Calculated properties

Task: estimate the r2SCAN+D3(BJ) result for the (11-20) surface plane of rhombohedral BaCu2Ga intermetallic [R-3m] (film thickness 6.5 Å) (remark: doubtful: it includes the strain energy of another functional's geometry).
Answer: surface energy 1.03 J/m²

Q: What does GGA-PBE give for the (10-10) surface plane of rhombohedral hafnium tantalum carbide (HfTaC2) [R-3m] (film thickness 5.6 Å)?
A: The surface energy is 3.65 J/m².

Q: What does SevenNet-0 (machine-learned potential) give for the (100) surface plane of tetragonal Cd3 Se1 Te2 [I-4m2] (film thickness 9.0 Å)?
A: The surface energy is 0.18 J/m².

Q: What does GGA-PBEsol give for the (010) surface plane of monoclinic ordered Si2.5Ge1.5C [Cm] (film thickness 3.5 Å)?
A: The surface energy is 0.78 J/m².

Q: What does SevenNet-l3i5 (machine-learned potential) give for the (11-20) surface plane of rhombohedral B2 N1 P1 [R3m] (film thickness 8.6 Å)?
A: The surface energy is 0.05 J/m².

Q: What does GGA-PBE give for the (100) surface plane of orthorhombic Ca2 Ge1 Si1 Sr2 [Pmn21] (film thickness 4.9 Å) (remark: doubtful: it includes the strain energy of another functional's geometry)?
A: The surface energy is 0.70 J/m².

Task: estimate the WC result for the (001) surface plane of tetragonal rutile VO2 (film thickness 4.2 Å).
Answer: surface energy 1.78 J/m²

Task: estimate the GGA-PBEsol result for the (11-20) surface plane of trigonal As2 Ga3 N1 [P3m1] (film thickness 7.5 Å).
Answer: surface energy 0.30 J/m²

Task: estimate the PET-OMat-S (machine-learned potential) result for the (111) surface of Mg3Lu [Pm-3m] (10.4 Å film).
Answer: surface energy 0.77 J/m²

Task: estimate the GGA-PBE result for the (11-20) surface plane of hexagonal Pt2CdSn intermetallic [P-6m2] (film thickness 4.1 Å).
Answer: surface energy 0.92 J/m²

Q: What does PET-OMat-S (machine-learned potential) give for the (100) surface plane of orthorhombic As2 Ga3 P1 [Imm2] (film thickness 3.9 Å)?
A: The surface energy is 0.48 J/m².

Task: estimate the WC result for the (010) surface of TiAl2 [Cmmm] (6.0 Å film) (remark: doubtful: it includes the strain energy of another functional's geometry).
Answer: surface energy 1.73 J/m²